compound	case	functional	remark	transition-state Ni–P bond length for the bond being broken [Å]	magnitude of the imaginary vibrational wavenumber at the saddle point, slab kept rigid [cm-1]	net Bader charge of the adsorbate at the transition state [e]	ΔZPE‡ (forward) [eV]
dissociation of adsorbed Ni(PF3)4 into adsorbed Ni(PF3)3 and PF3 on the Ni/Si-terminated NiSi(111) surface bearing 5.2 Cl atoms per nm²	in-plane cell area 1.54 nm²	rev-vdW-DF2	the barrier may be too high, as the path starts above the reactants' lowest state; the layer rearranges into a higher form than its reference, and a lower one may exist; the search may have missed a lower arrangement of the layer	3.32	41	-0.07	-0.06